| formula | symmetry | case | method | remark | formation enthalpy [eV per atom] | observed |
|---|---|---|---|---|---|---|
| Zn₄SnSiO₈ | F-43m | - | r2SCAN+D3(BJ)-ATM | - | -1.89 | - |
| CdZnO₂ | R3m | - | MACE-MPA-0 (machine-learned potential) | - | -1.31 | - |
| cubic ZrN | - | - | DFT (r2SCAN) | - | -1.94 | formation enthalpy -365.5 kJ/mol (B1) |
| TaMo₂SbN₂ | P4mm | - | PET-OMAD-S (machine-learned potential) | - | -0.17 | - |
| AlBN2 | Imm2 | - | DFT (r2SCAN) | doubtful: it includes the strain energy of another functional's geometry | -1.05 | - |
| GeSi3C3Sn | R3m | - | DFT (LDA) | doubtful: it includes the strain energy of another functional's geometry | 0.34 | - |
| CoNiCu | P3m1 | - | PET-OMat-S (machine-learned potential) | - | 0.05 | - |
| WGeSi | Cm | - | optB88-vdW | doubtful: it includes the strain energy of another functional's geometry | 0.02 | - |
| Ge₂SiC | P3m1 | - | SevenNet-l3i5 (machine-learned potential) | doubtful: it relaxed to a cell whose proportions differ from the given one's by over 8% | 0.48 | - |
| HfSeTe | P3m1 | two-dimensional (2D) nanosheet, 1-layer-thick film | PBE+D3(BJ) | - | -0.95 | - |
| Y₃Sc₂InN₆ | Cm | - | DFT-PBEsol | - | -1.57 | - |
| Ni₂PAs | P-6m2 | - | MS2 | doubtful: it includes the strain energy of another functional's geometry | -0.31 | - |
| hexagonal LiO | - | - | DFT-PBEsol | - | -1.49 | formation enthalpy -636 kJ/mol for Li2O2, or -1.65 eV/atom (298 K) |
| PtSeTe | P3m1 | - | PET-MAD-S 1.6 (machine-learned potential) | doubtful: it relaxed to a cell whose proportions differ from the given one's by over 8% | -0.45 | - |
| Mg₂ZnCdCl₈ | P-1 | - | PBE+D3(BJ) | - | -1.60 | - |
| MnP-type NiSi | - | - | DFT-PBEsol | doubtful: it includes the strain energy of another functional's geometry | -0.57 | formation enthalpy -89.6 kJ/mol (298 K) |